Compound  Space group  Functional  Optical reflectivity R at 450 nm [%]  Optical reflectivity R at 550 nm [%]  Optical reflectivity R at 633 nm [%]  Optical reflectivity R at 650 nm [%]
La4GePS2  P2/m  r2SCAN+rVV10  30  27  27  27
Ca2NiPdZn  Imm2  r2SCAN  50  53  56  57
ScNi2Cu4  I4/mmm  r2SCAN  53  56  60  59
Hf4GeAs  P4/mcc  r2SCAN  45  50  51  51
LaSbOTe2  P4/nmm  r2SCAN+rVV10  41  50  53  52
TmRh3C  Pm-3m  r2SCAN  52  55  49  49
Ti4AsPN2  P-6m2  r2SCAN  54  56  55  55
Mg3NiPd2Ga3  P-62m  r2SCAN  54  67  74  75
Ca3Pd3Ga2  Cmcm  r2SCAN  50  64  67  68
IrPtZn6  Fmmm  r2SCAN  57  61  67  68
Sr2PdAu3Sn4  P-4m2  r2SCAN  44  48  58  60
ZrSi2  Pnma  r2SCAN  51  52  53  53
HfPdPtAu  I-4m2  r2SCAN  51  49  55  54
Rh3Cu7  C2/m  r2SCAN  60  63  66  67
Ba3Ga2SnSi  Imm2  r2SCAN  44  44  42  42
HfIrPtZn  I-4m2  r2SCAN  50  51  55  56
Ca4InSn3  Pmm2  r2SCAN  48  49  42  41
HfTaMn  Imma  r2SCAN  58  59  59  59
Y3Cu4Ge2Si2  Immm  r2SCAN  46  45  48  49
CaIrPN  P4/nmm  r2SCAN  26  27  26  26
ScPtAl2  Cmcm  r2SCAN  48  53  56  57
MgZrPt  Pnma  r2SCAN  50  57  59  59
Y2RhAs2  P63/mmc  r2SCAN  33  30  34  33
Ti2S3  R-3  r2SCAN  29  34  28  28
Hf2TaC3  Pnma  r2SCAN  37  31  26  26
Zn2Ga2Al3  P-1  r2SCAN  84  83  83  82
Hf3NiGa2Al3  P-62m  r2SCAN  54  54  52  52
Zr3Mn2Cu  P4/mmm  r2SCAN  44  50  53  54
Y2Ge5  Pmmn  r2SCAN  51  58  62  62
RbEuS2  R-3m  r2SCAN+rVV10  16  12  13  13
Sc2NbN3  Pnma  r2SCAN  12  47  74  76
Sc4PSe3  I4/mmm  r2SCAN  21  12  25  30